crystal & system & method & remark & result \\
\hline
CO2 adsorbed on the Rh (211) facet & - & r²SCAN+rVV10//rev-vdW-DF2 & the same calculation in rev-vdW-DF2 missed its lab check; the slab's lower magnetic state isn't used & E_ads (negative if bound) -1.05 eV; formation energy (gas-phase references: H2O, CH4, H2) 1.28 eV \\
CH3F adsorbed on Al-terminated γ-TiAl(110) & - & optB88-vdW//rev-vdW-DF2 & the same calculation in rev-vdW-DF2 missed its lab check & E_ads (negative if bound) -0.31 eV; formation energy (gas-phase references: CH4, HF, H2) 0.77 eV \\
SiH(NMe2)3 adsorbed on α-cristobalite SiO2(101) with 4.9 Si-CH3 per nm² & coverage 0.61 per nm², intact & rev-vdW-DF2//r²SCAN+rVV10 & not checked against measurements & adsorption energy E_ads (negative = exothermic) -0.55 eV \\
BuNH2 adsorbed on β-Si3N4(0001) with 6.0 F and 6.0 NH per nm² & coverage 0.67 per nm², intact & HSE06-D3//r²SCAN+rVV10 & not checked against measurements & adsorption energy E_ads (negative = exothermic) -0.62 eV \\
O3 on clean α-Al2O3(0001) & coverage 0.73 per nm², intact & r²SCAN+rVV10 & - & adsorption energy E_ads (negative = exothermic) -1.19 eV \\
hexafluorobutadiene adsorbed on fluorinated monoclinic HfO2(001), with 7.6 bridging F per nm² & coverage 0.95 per nm², intact & rev-vdW-DF2//r²SCAN+rVV10 & not checked against measurements; one of several forms of this termination; the surface is metastable, as it has a lower form; at best metastable, as a reacted form is lower in r2SCAN+rVV10 & adsorption energy E_ads (negative = exothermic) -0.34 eV \\
adsorption structure of O2 on bare, non-hydroxylated m-ZrO2(-111) & coverage 0.75 per nm², intact & ωB97M-V//r²SCAN+rVV10 & not checked against measurements & adsorption energy E_ads (negative = exothermic) -0.25 eV \\
Me2AlCl on germanium(100)-(2×1) with one H atom on each dimer atom & coverage 0.78 per nm², intact & RPBE-D3//r²SCAN+rVV10 & not checked against measurements; counts from the monomer, though the vapour can be largely dimers & adsorption energy E_ads (negative = exothermic) -0.60 eV \\